Simulation summary

| compound | space group | case | functional | remark | result |
|---|---|---|---|---|---|
| rhombohedral Al2SeTe2 | R-3m, #166 | - | LDA | - | cell volume per atom 25 Å³/atom |
| trigonal MgCdTe2 | P3m1, #156 | - | PBE | without LO-TO splitting | maximum zone-center phonon frequency (no LO-TO splitting) 236 1/cm |
| monoclinic FeCoB2 | P2_1/m, #11 | - | PBEsol | - | D(E) averaged from about 0.2 eV below to about 0.2 eV above EF 0.664 states/eV per atom; DOS spin polarization near EF -67.71 %; maximum site-projected spin moment 0.998 μ_B |
| rhombohedral Sn3Si7 | R3m, #160 | -1% biaxial strain in the (0001) plane | PBEsol | - | relative change in the (0001) interplanar spacing 0.483 % |